compound  symmetry  functional  result  observed
Er3NiSi3  C2/m  r2SCAN  mean linear thermal expansion at 300 K in the full quasi-harmonic approximation by r2SCAN 10.7 10⁻⁶/K; share of the positive part of the expansion at 300 K that modes with a negative Grüneisen parameter cancel, by r2SCAN 0.0 %; mismatch between 8 × 10⁻⁶/K and the mean linear thermal expansion from 300 to 1000 K by r2SCAN 2.9 10⁻⁶/K  -
Heusler HoPd₂Pb  -  r2SCAN  mean linear thermal expansion at 300 K in the full quasi-harmonic approximation by r2SCAN 29.2 10⁻⁶/K; share of the positive part of the expansion at 300 K that modes with a negative Grüneisen parameter cancel, by r2SCAN 0.0 %  -
orthorhombic SmTeBr  #62  r2SCAN  mean linear thermal expansion at 300 K in the full quasi-harmonic approximation by r2SCAN 17.9 10⁻⁶/K; share of the positive part of the expansion at 300 K that modes with a negative Grüneisen parameter cancel, by r2SCAN 0.0 %; lowest thermal expansion in any direction at 300 K by r2SCAN 10.1 10⁻⁶/K; highest thermal expansion in any direction at 300 K by r2SCAN 20.9 10⁻⁶/K; thermal expansion along the least expanding axis at 300 K by r2SCAN 10.1 10⁻⁶/K  -
orthorhombic LaRe₄Ge₂  #65  r2SCAN  mean linear thermal expansion at 300 K in the full quasi-harmonic approximation by r2SCAN 5.7 10⁻⁶/K; share of the positive part of the expansion at 300 K that modes with a negative Grüneisen parameter cancel, by r2SCAN 3 %  -
tetragonal Rb₄OBr₂  #139  r2SCAN  mean linear thermal expansion at 300 K in the full quasi-harmonic approximation by r2SCAN 64.8 10⁻⁶/K; share of the other modes' expansion at 300 K that stiffening modes cancel, by r2SCAN 0.0 %; adiabatic warming under pressure at 300 K by r2SCAN 33.5 K/GPa  -
TiWRe2  Fm-3m  r²SCAN, fully quasi-harmonic  mean linear thermal expansion at 300 K in the full quasi-harmonic approximation by r2SCAN 4.9 10⁻⁶/K  -
tetragonal CaZnSbH  #129  r2SCAN  mean linear thermal expansion at 300 K in the full quasi-harmonic approximation by r2SCAN 21.3 10⁻⁶/K; adiabatic warming under pressure at 300 K by r2SCAN 10.1 K/GPa  -
monoclinic Ca₃MgSi₂O₈ (tricalcium magnesium disilicate)  #14  r2SCAN  mean linear thermal expansion at 300 K in the full quasi-harmonic approximation by r2SCAN 10.8 10⁻⁶/K; share of the positive part of the expansion at 300 K that modes with a negative Grüneisen parameter cancel, by r2SCAN 1 %  linear thermal expansion coefficient 13.4 10⁻⁶/K (merwinite, 273 to 1473 K)
cubic CsKMg₂F₆  #225  r2SCAN  mean linear thermal expansion at 300 K in the full quasi-harmonic approximation by r2SCAN 21.7 10⁻⁶/K; share of the positive part of the expansion at 300 K that modes with a negative Grüneisen parameter cancel, by r2SCAN 0.0 %  -
tetragonal TaOsAl  #129  r2SCAN  mean linear thermal expansion at 300 K in the full quasi-harmonic approximation by r2SCAN 6.5 10⁻⁶/K; share of the positive part of the expansion at 300 K that modes with a negative Grüneisen parameter cancel, by r2SCAN 0.0 %  -
Tm3ScNi8Sn4  P-6m2  r2SCAN  mean linear thermal expansion at 300 K in the full quasi-harmonic approximation by r2SCAN 12.5 10⁻⁶/K; share of the positive part of the expansion at 300 K that modes with a negative Grüneisen parameter cancel, by r2SCAN 0.0 %  -
ErMgGa  P-62m  r2SCAN  mean linear thermal expansion at 300 K in the full quasi-harmonic approximation by r2SCAN 13.8 10⁻⁶/K; share of the positive part of the expansion at 300 K that modes with a negative Grüneisen parameter cancel, by r2SCAN 0.0 %; adiabatic warming under pressure at 300 K by r2SCAN 6.5 K/GPa  -